First-principles data

According to r2SCAN+rVV10, S vacancy filled by CF in a freestanding 2H-WS2 monolayer has a most stable charge state for E_F at midgap of -1 e.